Computed values

Ta4Zn5 (space group I4/mmm)
functional: r2SCAN
DOS at E$_F$: 0.43 per eV per atom

CuGe$_2$As$_3$ (space group #44)
functional: r2SCAN
DOS-weighted average of E − E$_F$ over occupied As 4s states: -11.81 eV
occupation n_4p per As atom: 3.6
DOS-weighted average of E − E$_F$ over occupied As 4p states: -4.07 eV

YPd$_2$Al (space group #166)
functional: r2SCAN
occupation n_4d per Y atom: 1.9
DOS-weighted average of E − E$_F$ over occupied Y 4d states: -2.59 eV
occupation n_4d per Pd atom: 9.3
DOS-weighted average of E − E$_F$ over occupied Pd 4d states: -3.54 eV
occupation n_3p per Al atom: 2.2
DOS-weighted average of E − E$_F$ over occupied Al 3p states: -3.00 eV

NaMgMn2O4 (space group P-1)
functional: r²SCAN+U
mean Na Bader volume: 6.9 Å³
mean Mg Bader volume: 4.7 Å³
mean Mn Bader volume: 9.0 Å³
mean O Bader volume: 13.3 Å³